Compound	Case	Method	Remark	Zinc-67 isotropic hyperfine constant [MHz]	Zinc-67 principal hyperfine parameter A of smallest magnitude [MHz]	⁶⁷Zn hyperfine coupling A<sub>yy</sub> (intermediate-magnitude principal value) [MHz]	Principal ⁶⁷Zn hyperfine coupling constant of largest magnitude [MHz]
InGaZnO<sub>4</sub> in the amorphous phase	Zn atom (neighbours O at 1.86, 1.97 and 2.12 Å; H at 1.78 Å; nearest metal In at 3.02 Å; 1.78 Å from the defect) at an O vacancy holding one H (charge 0; as H on metal; the missing O was bonded to 1 In, 1 Ga and 2 Zn; nearest metals Ga at 2.0 Å, Zn at 2.2 Å, In at 2.3 Å, Zn at 2.4 Å and In at 3.5 Å)	LAK on r²SCAN geometries	not checked against measurements; a learned potential made the glass; it may ionize in a larger cell; the isotropic part lacks core polarization; this form is never the stable one in HSE06	14.1	12.4	12.9	16.9